We ran MACE-MPA-0 (machine-learned potential) on HfCaAs$_{2}$ (space group No. 166) (-1% biaxial strain in the (0001) plane) and found that its volume is 22.6 Å3/atom.